Simulation summary

| Compound | Space group | System | Method | Result |
|---|---|---|---|---|
| Cu6PtNi | P-6m2 | - | EAM (force field) | volume 11.7 Å³/atom |
| Ag | - | (10-10) slab, about 7 Å thick | PBE | WF 4.37 eV |
| TiMo | No. 67 | (0 1 0) slab, 4.5 Å film | EAM (force field) | γ_surf 1.75 J m⁻² |
| TiSi | Cmmm | (100) surface, 3.6 Å film | BLYP | WF 3.02 eV |